DFT results

HfCu2Zn10 (space group Fmmm)
functional: r2SCAN
average Bader charge of Hf: 1.52 e
average Bader charge of Cu: -0.29 e
average Bader charge of Zn: -0.09 e

Pt₂TiMg₃ (space group Fd3̄m)
functional: r2SCAN
interband part of Im ε(ω) at a photon energy of 0.5 eV: 26
interband part of Im ε(ω) at a photon energy of 0.75 eV: 37
interband part of Im ε(ω) at a photon energy of 1 eV: 31
interband part of Im ε(ω) at a photon energy of 1.25 eV: 42
interband part of Im ε(ω) at a photon energy of 1.5 eV: 38
interband part of Im ε(ω) at a photon energy of 2 eV: 25

W₃CeK₂O₁₂ (space group R3̄m)
functional: r2SCAN
splitting of the top two valence bands: 0.03 eV

MnTiSb (space group Pnma)
functional: r2SCAN
electric field gradient V_zz at Ti: -2.36 ×10²¹ V/m²
electric field gradient asymmetry η at the titanium nucleus: 0.09
Ti quadrupolar coupling magnitude: 14.1 MHz
highest pure quadrupole resonance frequency of titanium: 3.02 MHz
electric field gradient V_zz at Mn: 1.94 ×10²¹ V/m²
electric field gradient asymmetry η at the manganese nucleus: 0.67

TlK₄At₅ (space group I4/mmm)
functional: r2SCAN+rVV10
energy above hull (E_hull): 4 meV atom⁻¹
density: 5.12 g/cc
SOC-corrected formation energy: -1.184 eV/atom

Pd₃Rh₂V₃ (space group Immm)
functional: r2SCAN
⟨V_Bader⟩(V): 10.4 Å^3
⟨V_Bader⟩(Rh): 15.5 Å^3
⟨V_Bader⟩(Pd): 17.1 Å^3

MoY₂Ba₃O₉ (space group C2/c)
functional: r2SCAN shifted to the HSE06 gap
direct absorption onset at α = 1 μm⁻¹: 3.55 eV
calculated excess of the optical onset over the energy gap: 0.17 eV
direct absorption onset at α = 10 μm⁻¹: 3.91 eV
direct-transition absorption coefficient α(589 nm): 0.00 per μm
theoretical maximum power conversion efficiency of a 0.5 μm thick solar cell from direct absorption: 1.0 %

Ni4Cu (space group Immm)
functional: r2SCAN
worst-axis resistivity scaling figure of merit ρ_0 × λ: 9.48 ×10⁻¹⁶ Ω m²
spin polarization of the current: 61 %

CuTa₅ (space group Cmmm)
functional: r2SCAN
⟨V_Bader⟩(Ta): 17.4 Å^3
⟨V_Bader⟩(Cu): 15.4 Å^3

Sn₂CoCa (space group Cmcm)
functional: r2SCAN
calculated bandgap: 0.00 eV

AgPt (space group Pmmn)
functional: r2SCAN
ω_p: 7.09 eV
square root of the mean-square Fermi velocity: 9.06 ×10⁵ m/s
ρ_0 × λ: 9.07 ×10⁻¹⁶ Ω m²
min. plasma freq.: 5.75 eV
largest intraband plasma frequency: 7.87 eV
product of bulk resistivity and mean free path (ρ_0λ) along the optimal axis: 7.17 ×10⁻¹⁶ Ω m²

Zn₄Y₂LaSi₄ (space group Immm)
functional: r2SCAN
electron occupation of the 3d subshell per zinc atom: 9.9
centre of gravity of the occupied Zn 3d states with respect to the Fermi energy: -8.00 eV
electron occupation of the 3p subshell per silicon atom: 3.5
centre of gravity of the occupied Si 3p states with respect to the Fermi energy: -3.28 eV